First-principles data

## LaTi2Rh2 [I4/mmm], neutral Ti-on-La antisite, 25-atom cell
HSE06 results
remark: doubtful: a missing or small moment may come from starting with too little spin, or none
electronic density of states near the Fermi level (within about 0.4 eV): 0.772 states/eV per atom

## MgLaRu [P31m], neutral La vacancy, 27 atoms per supercell
HISS results
electronic density of states near the Fermi level (within about 0.4 eV): 0.377 states/eV per atom

## MoPd2Ge3(010) [Pmc2_1], 9.3-Å-thick slab
PBEsol results
electronic density of states near the Fermi level (within about 0.2 eV): 0.635 states/eV per atom

## MnNi2Cu [I4/mmm]
PBEsol results
K0: 187 GPa